α-cristobalite SiO2(101) with 4.9 single silanols per nm², reaction O-VOCl2* + NH3 → O-VOCl(NH2)* + HCl (co-reactant's ligand exchange; following O-H* + VOCl3 → O-VOCl2* + HCl; the grafted V is bonded to one O of the surface), 1.63 nm² cell; r2SCAN+rVV10; TS distance between the V and N atoms that become bonded: 1.92 Å; TS distance between the H and O atoms that become bonded: 1.18 Å; TS distance between the H and Cl atoms that become bonded: 1.51 Å; TS bond length of the N–H bond that is cleaved: 1.31 Å; TS bond length of the O–H bond that is cleaved: 1.25 Å; TS bond length of the V–Cl bond that is cleaved: 3.84 Å
product complex of the gas-phase ligand exchange Zr(N(CH3)2)4 + Si2H6 → ZrH(N(CH3)2)3 + CH3N(CH3)SiH2SiH3, singlet; r2SCAN-D4//ωB97X-D3(BJ) (remark: not checked against measurements); ΔH(298 K) relative to separated reactants: 3.7 kJ/mol
SiBr3 adsorbed on Mo/Si-terminated tetragonal MoSi2(110); r2SCAN+rVV10//rev-vdW-DF2 (remark: the same calculation in rev-vdW-DF2 missed its lab check); formation energy (gas-phase references: HBr, SiH4, H2): -4.43 eV
amorphous InGaZnO4 surface at a coverage of 6.9 OH per nm², C atom (in C5HF6O2; bonded to O and 2 C; one of 2 alike) of reacted hexafluoroacetylacetone (enol) (split into C5HF6O2 (on Ga) and H (on O)), coverage 0.86 per nm²; r2SCAN ΔSCF on r2SCAN+rVV10 geometries (remark: not checked against measurements; one small patch, and a learned potential made the glass; the surface is metastable, as it has a lower form; other products may be lower); initial-state part of the C 1s shift (relative to C bonded to O and 2 C in gaseous Hhfac, a mean over 2 such atoms): -0.35 eV
diamond-cubic germanium, antimony–vacancy pair (SbGe–VGe), at the measured lattice, charge 0, spin 1/2, about Cs symmetry, nucleus: Ge with 4 Ge at 2.45 to 2.49 Å, 5.98 Å from the atom with the most spin, mean of 2 alike; r2SCAN on HSE06 geometries (remark: the isotropic part lacks core polarization); a_iso(⁷³Ge): -14.0 MHz; b(⁷³Ge) (hyperfine tensor with A∥ = a + 2b): -1.01 MHz
(0001) face of bare cobalt, ordered monolayer of the thiol C11H25NS (R-SH → RS* + ½ H2, R = 11-aminoundecyl), 4.76 molecules per nm², 1 per cell; optB88-vdW on rev-vdW-DF2 geometries (remark: not checked against measurements); reaction energy per molecule relative to the uncoated surface and gas-phase molecules (negative = favorable): -3.01 eV
bare w-ZnO(10-10), C atom (in C5HF6O2; bonded to 3 F and C; one of 2 alike) of reacted hexafluoroacetylacetone (enol) (split into C5HF6O2 (on Zn) and H (on O)), coverage 0.75 per nm²; r2SCAN on r2SCAN+rVV10 geometries (remark: other products may be lower); net Bader charge of the carbon atom in the ground state: 1.85 e; C Bader charge (core-hole state, incl. hole charge): 0.91 e; extra electrons in the adsorbate's Bader volumes with the core hole relative to the ground state (overestimate of charge transfer): 0.14; initial-state ΔBE(C 1s) range across like atoms (max − min): 0.15 eV
gaseous CHF2OCH3, name: difluoromethyl methyl ether; G0W0@ωB97X-D3(BJ)//ωB97X-D3(BJ) (remark: not checked against measurements); EB of occupied level 12 (numbered from the HOMO, degenerate levels grouped): 22.2 eV; EB of occupied level 13 (numbered from the HOMO, degenerate levels grouped): 24.8 eV; EB of occupied level 14 (numbered from the HOMO, degenerate levels grouped): 33.3 eV; EB of occupied level 15 (numbered from the HOMO, degenerate levels grouped): 37.6 eV; EB of occupied level 16 (numbered from the HOMO, degenerate levels grouped): 39.6 eV